Computed values

CaIn2SnO6 in No. 148 | r²SCAN+rVV10 (remark: doubtful: it includes the strain energy of another functional's geometry) | formation energy: -2.18 eV per atom
Au9ZnGa2 in P4/mmm | PET-OMat-S (machine-learned potential) | elastic constant C11: 122.5 GPa | elastic constant C12: 119.5 GPa | elastic constant C13: 113.2 GPa | elastic constant C33: 115.4 GPa | elastic constant C44: -5.81 GPa
Cr8Os in No. 139 | GAM (remark: doubtful: it includes the strain energy of another functional's geometry) | formation energy: 0.20 eV per atom
rocksalt HgSe in No. 225, started as rocksalt | r²SCAN | lattice constant a: 5.738 Å | density: 9.831 g/cm³ | mean distance to the nearest neighbour: 2.869 Å | shortest distance from Hg to another atom: 2.869 Å [lab value: HgSe (sphalerite, F-43m): density 8.25 g/cm³]
UPt4Cd in No. 216 | GGA-PBEsol (remark: not the ground state) | formation energy: -0.53 eV per atom
TiN in No. 194, at 1.5 GPa | GGA-PBEsol (remark: doubtful) | mean Fermi velocity: 3.605 10⁵ m/s
C2N2 in No. 61, at 0.5 GPa | RS-DDH | calculated smallest direct gap: 8.297 eV
BaInP in No. 194, on the lattice of BaAgP | GGA-PBEsol | calculated band gap: 0.00 eV